Relaxed structures from a DFT study of an ordered monolayer of the thiol C11H25NS (R-SH → RS* + ½ H2, R = 11-aminoundecyl) on bare Al(111)

They can include metastable forms, forms that only their symmetry keeps from distorting, and reference structures, such as a clean host or a free molecule. Many lattices were held, and may come from another functional. Learned potentials proposed many of the starting structures, and made any amorphous part.

A slab (12 Al, 11 C, 24 H, 1 N and 1 S atoms), relaxed in rev-vdW-DF2 with the first 6 atoms held:
49
Lattice="-4.2304 -2.4424 0 0 -4.8848 0 0 0 42" pbc="T T F"
Al -2.82 -3.257 1
Al 0 -3.257 1
Al -1.41 -0.814 1
Al -1.41 -4.071 3.303
Al -2.82 -1.628 3.303
Al 0 -1.628 3.303
Al -0.025 -4.878 5.656
Al -1.373 -2.435 5.658
Al -2.815 -4.934 5.932
Al -2.816 -3.022 7.902
Al -1.381 -5.465 8.339
Al -0.033 -3.038 8.336
S -2.825 -5.63 10.312
H -3.625 -3.385 10.714
C -2.997 -4.081 11.295
H -1.996 -3.625 11.386
H -0.345 -2.464 12.513
C -3.628 -4.353 12.655
H -0.354 -4.867 12.798
H -2.969 -5.009 13.255
C -3.914 -3.056 13.412
H -2.976 -2.478 13.521
H -1.239 -1.432 14.677
C -0.311 -0.838 14.787
H -1.309 -3.807 14.891
H -3.862 -3.895 15.409
C -0.63 -4.42 15.517
H -3.932 -6.267 15.622
H -2.183 -5.224 16.793
C -1.258 -4.624 16.895
H -2.261 -2.71 16.98
H -0.576 -0.344 17.524
C -1.583 -3.315 17.612
H -0.657 -2.716 17.715
H -3.142 -4.108 18.885
C -2.215 -3.512 18.989
H -3.211 -6.481 19.059
H -1.538 -4.117 19.623
C -2.535 -2.198 19.697
H -1.606 -1.602 19.793
H -4.111 -2.955 20.987
H -4.134 -5.335 21.099
C -3.171 -2.379 21.076
H -2.496 -2.976 21.721
C -3.476 -5.934 21.753
H -2.533 -5.36 21.871
N -4.191 -6.14 23.025
H -0.162 -2.794 23.463
H -3.587 -6.647 23.681

A slab (12 Al, 11 C, 24 H, 1 N and 1 S atoms), relaxed in rev-vdW-DF2 with the first 6 atoms held:
49
Lattice="-4.2304 -2.4424 0 0 -4.8848 0 0 0 42" pbc="T T F"
Al -2.82 -3.257 1
Al 0 -3.257 1
Al -1.41 -0.814 1
Al -1.41 -4.071 3.303
Al -2.82 -1.628 3.303
Al 0 -1.628 3.303
Al -0.046 -4.908 5.633
Al -2.822 -4.831 5.632
Al -1.476 -2.403 6.06
Al -3.805 -5.941 7.883
Al -2.431 -3.537 8.428
Al -0.966 -1.006 8.43
S -1.483 -2.402 10.364
H -3.037 -5.521 10.955
C -2.789 -6.495 11.406
H -3.69 -2.246 11.351
C -2.299 -1.445 12.841
H -1.374 -0.837 12.84
H -1.347 -3.376 12.967
H -3.055 -5.738 13.395
H -2.989 -3.339 13.624
C -2.044 -2.762 13.569
H -0.539 -1.971 14.902
C -1.467 -2.573 14.971
H -0.472 -4.488 15.057
H -2.167 -1.974 15.586
C -1.157 -3.886 15.685
H -2.086 -4.484 15.774
H -3.844 -5.535 16.975
C -0.539 -3.695 17.069
H -3.766 -3.166 17.141
H -1.223 -3.096 17.7
C -0.213 -5.007 17.777
H -1.139 -0.722 17.879
H -2.881 -1.779 19.051
H -2.819 -4.294 19.208
C -3.809 -2.375 19.154
H -0.253 -4.216 19.794
C -3.488 -3.693 19.854
H -0.187 -1.843 19.956
H -1.901 -2.942 21.133
H -1.873 -5.445 21.244
C -2.841 -3.518 21.229
C -2.531 -4.848 21.901
H -3.509 -2.922 21.881
H -3.472 -5.426 22.02
N -1.814 -4.643 23.172
H -1.61 -5.547 23.608
H -2.418 -4.139 23.829

A slab (12 Al, 11 C, 24 H, 1 N and 1 S atoms), relaxed in rev-vdW-DF2 with the first 6 atoms held:
49
Lattice="-4.2304 -2.4424 0 0 -4.8848 0 0 0 42" pbc="T T F"
Al -2.82 -3.257 1
Al 0 -3.257 1
Al -1.41 -0.814 1
Al -1.41 -4.071 3.303
Al -2.82 -1.628 3.303
Al 0 -1.628 3.303
Al -1.395 -2.478 5.677
Al -4.193 -2.44 5.671
Al -2.842 -4.874 5.857
Al -1.304 -0.875 7.926
Al -4.134 -5.803 8.26
Al -2.682 -3.301 8.259
S -3.714 -4.407 10.201
H -1.845 -5.714 11.104
C -2.711 -5.196 11.549
H -3.879 -6.999 11.697
H -2.34 -4.368 12.176
C -3.604 -6.143 12.34
H -0.321 -3.183 12.583
H -2.011 -2.266 13.42
C -2.972 -1.763 13.639
H -4.116 -3.594 13.745
H -2.723 -5.788 14.29
C -3.895 -2.721 14.389
H -0.639 -4.664 14.555
H -2.369 -3.702 15.576
C -3.345 -3.201 15.731
H -0.261 -2.59 15.813
H -3.134 -2.327 16.377
C -0.061 -1.711 16.457
H -1.042 -1.214 16.593
H -2.794 -5.124 17.681
C -3.773 -4.625 17.815
H -0.702 -4.006 17.875
H -3.577 -3.748 18.46
C -0.501 -3.135 18.527
H -1.479 -2.634 18.661
H -3.242 -6.569 19.737
C -4.22 -6.068 19.88
H -1.156 -5.444 19.919
H -4.013 -5.202 20.537
C -0.943 -4.586 20.586
H -1.917 -4.09 20.759
H -3.639 -3.134 21.734
C -0.399 -0.232 21.917
H -1.601 -1.909 21.952
H -0.225 -4.276 22.611
N -1.236 -1.214 22.609
H -2.043 -5.652 23.048

A slab (28 Al, 22 C, 48 H, 2 N and 2 S atoms), relaxed in rev-vdW-DF2 with the first 14 atoms held:
102
Lattice="-9.8709 -2.4424 0 0 -4.8848 0 0 0 42" pbc="T T F"
Al -7.051 -5.699 1
Al -4.23 -5.699 1
Al -8.461 -3.257 1
Al -5.641 -3.257 1
Al -2.82 -3.257 1
Al 0 -3.257 1
Al -1.41 -0.814 1
Al -8.461 -6.513 3.303
Al -7.051 -4.071 3.303
Al -4.23 -4.071 3.303
Al -1.41 -4.071 3.303
Al -5.641 -1.628 3.303
Al -2.82 -1.628 3.303
Al 0 -1.628 3.303
Al -5.635 -4.903 5.623
Al -0.01 -4.86 5.577
Al -1.408 -2.47 5.614
Al -7.033 -2.42 5.591
Al -8.445 -4.929 5.685
Al -4.198 -2.434 5.656
Al -2.876 -4.864 5.762
Al -8.45 -3.223 7.796
Al -5.669 -3.204 7.917
Al -1.35 -0.848 7.891
Al -9.854 -5.703 8.184
Al -7.018 -5.684 8.184
Al -4.224 -5.733 8.22
Al -2.777 -3.266 8.234
S -8.404 -5.372 10.163
S -3.677 -4.416 10.228
H -1.91 -1.174 10.41
H -8.927 -2.771 10.829
C -2.292 -5.275 11.094
H -1.484 -4.539 11.231
H -6.491 -2.782 11.163
C -8.466 -6.793 11.34
C -7.116 -2.295 11.936
H -9.153 -6.458 12.137
H -1.389 -2.719 12.221
H -6.57 -6.274 12.262
H -3.611 -1.639 12.271
C -2.703 -1.024 12.416
H -7.902 -4.122 12.777
C -1.566 -1.901 12.945
H -0.625 -1.317 12.966
H -5.407 -4.242 13.057
C -7.327 -3.241 13.123
H -2.958 -5.122 13.15
C -6.041 -3.717 13.798
H -7.963 -2.736 13.877
H -0.622 -4.269 14.075
H -5.454 -2.841 14.138
H -2.783 -3.036 14.335
C -1.82 -2.488 14.331
H -6.915 -5.508 14.641
H -9.599 -5.328 14.716
C -0.697 -3.421 14.782
H -4.431 -5.679 15.001
C -6.327 -4.635 14.989
H -1.932 -1.665 15.063
C -5.077 -5.132 15.715
H -6.979 -4.102 15.71
H -9.564 -3.311 15.913
H -4.482 -4.263 16.061
C -0.876 -3.963 16.198
H -1.848 -4.492 16.269
H -8.653 -6.821 16.551
C -9.625 -2.465 16.627
H -6.002 -2.011 16.563
C -5.389 -6.039 16.908
H -0.939 -3.118 16.91
H -3.518 -2.235 16.882
H -6.019 -5.487 17.632
C -4.137 -1.679 17.612
H -8.603 -4.786 17.769
H -3.516 -5.711 17.947
C -9.803 -3.005 18.043
H -0.901 -1.093 18.118
H -7.71 -3.408 18.423
C -8.679 -3.942 18.483
H -5.094 -3.413 18.488
H -2.628 -3.781 18.693
H -0.007 -4.605 18.756
C -4.431 -2.585 18.809
C -3.162 -3.164 19.438
H -7.658 -6.247 19.621
H -5 -2.015 19.57
H -2.483 -2.335 19.718
H -9.842 -5.036 19.945
C -8.883 -4.487 19.896
C -7.76 -5.415 20.341
H -6.798 -4.856 20.316
H -4.222 -4.769 20.424
H -8.974 -3.644 20.608
C -3.441 -4.023 20.667
N -2.236 -4.758 21.075
H -1.454 -4.119 21.252
H -3.864 -3.373 21.467
N -8.06 -6.002 21.658
H -2.396 -5.272 21.945
H -7.295 -6.608 21.966
H -8.146 -5.261 22.359

A slab (28 Al, 22 C, 48 H, 2 N and 2 S atoms), relaxed in rev-vdW-DF2 with the first 14 atoms held:
102
Lattice="-9.8709 -2.4424 0 0 -4.8848 0 0 0 42" pbc="T T F"
Al -7.051 -5.699 1
Al -4.23 -5.699 1
Al -8.461 -3.257 1
Al -5.641 -3.257 1
Al -2.82 -3.257 1
Al 0 -3.257 1
Al -1.41 -0.814 1
Al -8.461 -6.513 3.303
Al -7.051 -4.071 3.303
Al -4.23 -4.071 3.303
Al -1.41 -4.071 3.303
Al -5.641 -1.628 3.303
Al -2.82 -1.628 3.303
Al 0 -1.628 3.303
Al -8.479 -4.86 5.616
Al -5.629 -4.909 5.623
Al -2.859 -4.879 5.593
Al -9.852 -2.452 5.621
Al -7.069 -2.465 5.621
Al -1.446 -2.469 5.581
Al -4.208 -2.43 5.803
Al -1.464 -0.819 7.812
Al -7.112 -5.764 7.924
Al -5.731 -3.375 7.949
Al -0.079 -3.273 7.925
Al -4.316 -5.757 8.298
Al -8.531 -3.32 8.286
Al -2.893 -3.317 8.26
S -3.663 -2.152 10.293
H -1.964 -5.301 10.363
S -8.492 -2.939 10.531
H -7.554 -5.184 10.555
C -2.243 -1.24 11.048
H -1.381 -1.927 11.086
C -7.822 -4.455 11.336
H -5.829 -3.676 11.591
H -8.638 -4.912 11.926
C -6.614 -4.146 12.212
H -1.303 -3.82 12.212
H -3.507 -4.971 12.375
C -2.57 -0.673 12.425
H -6.198 -5.108 12.575
C -1.423 -4.668 12.915
H -0.47 -0.343 12.856
H -7.454 -2.333 13.027
H -2.745 -1.499 13.139
C -6.941 -3.241 13.399
H -4.994 -2.321 13.508
H -7.663 -3.753 14.066
H -0.406 -2.349 14.08
C -5.705 -2.824 14.194
C -1.607 -4.133 14.333
H -2.568 -3.586 14.41
H -9.369 -6.199 14.644
H -5.18 -3.726 14.569
C -0.459 -3.219 14.765
H -6.572 -5.894 14.992
H -1.684 -4.984 15.04
H -4.093 -5.807 15.406
C -6.021 -1.896 15.366
H -9.286 -3.36 15.979
H -6.709 -2.407 16.068
C -4.773 -1.434 16.116
C -0.588 -2.726 16.205
H -1.556 -2.199 16.326
H -8.354 -4.763 16.522
H -4.216 -2.321 16.48
C -9.324 -4.243 16.646
H -5.626 -4.506 16.94
H -0.632 -3.599 16.885
H -3.131 -4.412 17.245
C -5.057 -5.387 17.295
H -8.346 -6.828 17.937
H -5.712 -5.9 18.025
C -3.776 -4.923 17.987
C -9.477 -3.783 18.095
H -0.589 -0.839 18.209
H -3.203 -0.927 18.319
H -7.393 -3.331 18.487
C -8.38 -2.839 18.588
H -9.511 -4.674 18.753
H -4.576 -3.109 18.862
H -2.067 -3.03 19.007
C -3.99 -3.993 19.182
C -2.662 -3.542 19.788
H -7.555 -5.424 19.876
H -4.603 -4.506 19.949
C -8.608 -2.417 20.038
H -9.618 -6.857 20.13
H -2.072 -4.426 20.09
C -7.605 -6.288 20.578
H -6.592 -1.848 20.597
H -8.595 -3.304 20.697
H -3.461 -1.767 20.727
H -1.019 -1.6 20.743
C -2.794 -2.616 20.993
N -1.463 -2.188 21.455
H -3.285 -3.155 21.822
N -7.981 -5.919 21.947
H -8.945 -5.566 21.96
H -7.381 -5.176 22.312
H -1.54 -1.605 22.292

A slab (28 Al, 22 C, 48 H, 2 N and 2 S atoms), relaxed in rev-vdW-DF2 with the first 14 atoms held:
102
Lattice="-9.8709 -2.4424 0 0 -4.8848 0 0 0 42" pbc="T T F"
Al -7.051 -5.699 1
Al -4.23 -5.699 1
Al -8.461 -3.257 1
Al -5.641 -3.257 1
Al -2.82 -3.257 1
Al 0 -3.257 1
Al -1.41 -0.814 1
Al -8.461 -6.513 3.303
Al -7.051 -4.071 3.303
Al -4.23 -4.071 3.303
Al -1.41 -4.071 3.303
Al -5.641 -1.628 3.303
Al -2.82 -1.628 3.303
Al 0 -1.628 3.303
Al -8.498 -4.911 5.619
Al -5.624 -4.892 5.606
Al -2.835 -4.937 5.648
Al -7.022 -2.469 5.581
Al -0.028 -0.027 5.588
Al -1.409 -2.458 5.727
Al -4.262 -2.448 5.768
Al -7.04 -5.718 7.856
Al -8.404 -3.246 7.862
Al -2.822 -3.448 7.958
Al -9.855 -5.814 8.066
Al -5.632 -3.385 8.189
Al -1.456 -0.929 8.166
Al -4.211 -5.861 8.336
S -0.063 -2.026 10.032
S -5.339 -2.189 10.267
H -3.523 -3.733 10.727
H -8.516 -6.824 11.076
H -1.12 -3.959 11.074
C -4.375 -3.359 11.325
C -0.412 -3.194 11.438
H -5.048 -4.218 11.5
C -8.975 -6.26 11.908
H -8.258 -5.459 12.168
H -0.898 -2.61 12.237
H -3.131 -1.993 12.45
C -3.887 -2.776 12.646
H -7.38 -3.471 12.779
H -0.004 -0.669 12.832
H -2.579 -4.481 12.909
C -9.171 -2.302 13.107
H -4.722 -2.284 13.179
C -3.3 -3.895 13.513
C -7.862 -2.912 13.605
H -4.111 -4.601 13.775
H -9.651 -6.63 13.935
H -7.157 -2.098 13.867
H -6.253 -4.988 14.529
H -8.751 -4.645 14.548
H -1.739 -2.792 14.534
C -8.054 -3.825 14.813
C -2.603 -3.435 14.792
H -1.572 -0.438 14.986
C -6.75 -4.42 15.34
H -3.285 -2.799 15.39
C -2.134 -4.623 15.633
H -6.053 -3.6 15.605
H -8.55 -3.258 15.625
H -3.02 -5.187 15.98
H -7.614 -6.17 16.277
H -5.097 -1.538 16.29
H -0.337 -3.764 16.486
C -6.944 -5.332 16.551
C -1.266 -4.258 16.836
H -0.433 -1.357 17.037
C -5.631 -5.886 17.099
H -4.973 -5.043 17.387
H -7.471 -4.775 17.351
H -1.784 -3.508 17.463
C -0.91 -0.595 17.683
H -3.918 -2.961 18.038
H -6.446 -2.792 17.999
H -1.844 -1.064 18.05
C -5.807 -1.937 18.294
H -8.922 -2.284 18.49
C -4.481 -2.457 18.849
C -9.86 -2.739 18.865
H -9.107 -4.755 19.011
H -6.361 -6.294 19.095
H -3.857 -1.608 19.186
H -0.451 -4.419 19.52
H -5.308 -4.265 19.699
C -9.524 -3.984 19.686
H -2.834 -4.389 19.809
C -4.651 -3.434 20.017
H -0.591 -1.971 20.092
H -7.636 -3.239 20.423
N -3.417 -4.011 20.562
H -7.781 -5.742 20.81
C -8.543 -3.726 20.829
H -5.175 -2.921 20.843
H -2.86 -3.287 21.026
C -8.131 -5 21.56
H -8.972 -3.018 21.558
H -9.017 -5.448 22.044
H -6.224 -4.532 22.201
N -7.144 -4.719 22.609
H -7.031 -5.529 23.223

A slab (16 Al, 11 C, 24 H, 1 N and 1 S atoms), relaxed in rev-vdW-DF2 with the first 8 atoms held:
53
Lattice="2.8203 4.8848 0 -2.8203 4.8848 0 0 0 42" pbc="T T F"
Al 0 1.628 1
Al -1.41 4.071 1
Al 1.41 4.071 1
Al 0 6.513 1
Al 0 3.257 3.303
Al -1.41 5.699 3.303
Al 1.41 5.699 3.303
Al 0 8.141 3.303
Al -1.375 2.431 5.651
Al 0.026 4.857 5.651
Al -1.4 7.319 5.65
Al 2.801 4.892 5.769
Al -0.031 6.525 7.939
Al -1.334 4.02 7.964
Al 0.04 1.619 8.281
Al 1.439 4.036 8.281
S 1.888 5.404 10.247
H -1.56 4.455 10.732
H -0.321 7.46 11.133
C -2.477 4.619 11.332
C -0.157 8.2 11.941
H -2.241 5.365 12.111
H 1.68 3.484 12.42
H -1.01 2.594 12.478
H 0.227 5.569 12.783
C 0.828 7.635 12.967
C 0.353 6.32 13.586
H -1.826 3.498 13.768
H -0.652 6.469 14.033
H 2.307 5.63 14.212
H 0.71 3.699 14.487
C 1.301 5.777 14.655
C 0.829 4.463 15.279
H 1.43 6.536 15.451
H -0.181 4.608 15.712
H -0.037 8.68 15.931
H -1.61 6.731 16.179
C 1.77 3.931 16.361
C 1.304 2.61 16.975
H 1.878 4.69 17.159
H 0.281 2.741 17.385
H 0.428 6.849 17.659
H -1.143 4.887 17.854
C -0.593 6.97 18.075
C -1.059 5.639 18.664
H -0.506 7.723 18.881
H -2.075 5.743 19.089
H 0.903 5.039 19.34
H -0.615 3.107 19.534
C -0.131 5.1 19.748
N -0.632 3.821 20.268
H -0.093 5.817 20.588
H -0.037 3.477 21.025

A slab (16 Al, 11 C, 24 H, 1 N and 1 S atoms), relaxed in rev-vdW-DF2 with the first 8 atoms held:
53
Lattice="-5.6405 0 0 0 -4.8848 0 0 0 42" pbc="T T F"
Al -2.82 -3.257 1
Al 0 -3.257 1
Al -4.23 -0.814 1
Al -1.41 -0.814 1
Al -4.23 -4.071 3.303
Al -1.41 -4.071 3.303
Al -2.82 -1.628 3.303
Al 0 -1.628 3.303
Al -4.215 -2.459 5.622
Al -0.007 -0.023 5.642
Al -2.778 -4.878 5.657
Al -1.449 -2.425 5.81
Al -5.555 -3.344 7.916
Al -4.205 -0.862 7.911
Al -2.766 -3.342 8.218
Al -1.35 -0.898 8.256
S -2.246 -2.082 10.255
H -0.472 -3.727 10.438
C -1.038 -3.128 11.179
H -5.11 -1.664 11.482
H -1.652 -3.84 11.759
H -4.233 -3.947 12.001
C -0.07 -2.375 12.08
C -4.791 -3.385 12.777
H -0.628 -1.781 12.829
H -3.134 -2.07 13.246
H -5.415 -4.134 13.303
H -2.454 -4.478 13.7
C -3.799 -2.783 13.77
C -2.97 -3.864 14.465
H -4.344 -2.191 14.533
H -1.253 -2.631 14.948
H -3.653 -4.562 14.988
H -0.605 -0.146 15.339
C -1.939 -3.334 15.46
C -1.128 -4.447 16.123
H -2.454 -2.737 16.24
H -1.819 -0.275 16.612
H -5.067 -3.221 16.651
H -4.402 -0.745 16.969
C -0.105 -3.946 17.141
C -4.916 -0.181 17.774
H -0.625 -3.372 17.934
H -3.234 -3.804 18.293
H -5.587 -0.906 18.273
H -2.515 -1.328 18.503
C -3.88 -4.561 18.778
C -2.994 -0.79 19.344
H -4.391 -4.044 19.614
H -1.409 -4.472 19.88
H -3.623 -1.535 19.862
N -1.937 -0.373 20.273
H -2.346 -0.032 21.146

A slab (16 Al, 11 C, 24 H, 1 N and 1 S atoms), relaxed in rev-vdW-DF2 with the first 8 atoms held:
53
Lattice="2.8203 4.8848 0 -2.8203 4.8848 0 0 0 42" pbc="T T F"
Al 0 1.628 1
Al -1.41 4.071 1
Al 1.41 4.071 1
Al 0 6.513 1
Al 0 3.257 3.303
Al -1.41 5.699 3.303
Al 1.41 5.699 3.303
Al 0 8.141 3.303
Al 1.382 7.312 5.649
Al 2.8 4.853 5.666
Al -1.414 7.311 5.653
Al 0.017 4.889 5.771
Al 0.037 1.625 7.95
Al -1.456 3.974 7.983
Al 1.439 4.003 8.223
Al -0.05 6.435 8.299
S 1.061 5.283 10.224
H -0.26 3.31 10.841
C 0.333 4.045 11.414
H -0.626 7.848 11.376
C 1.517 3.406 12.133
H -0.34 4.584 12.1
H 2.1 4.207 12.627
H 0.691 1.469 12.669
H 0.365 6.434 13.142
C 1.172 2.333 13.169
H 0.436 2.721 13.9
C -0.374 6.777 13.893
H 0.087 7.667 14.368
H -1.038 4.803 14.514
H 1.449 4.896 14.796
C -0.554 5.696 14.958
C 0.784 5.296 15.586
H -1.245 6.056 15.745
H 1.29 6.208 15.963
H 0.173 3.364 16.358
H -0.137 8.381 16.498
C 0.681 4.279 16.723
C 2.048 3.914 17.303
H 0.033 4.685 17.524
H 2.554 4.835 17.651
H 1.126 6.928 18.126
H -1.392 6.903 18.165
C -0.828 7.808 18.465
C 0.565 7.407 18.949
H -1.692 3.438 19.221
H 1.431 3.387 19.299
H -0.065 5.572 19.901
C 0.55 6.46 20.143
N 1.913 5.997 20.449
H -0.277 1.912 20.557
H 0.051 6.968 20.998
H 1.938 5.478 21.33
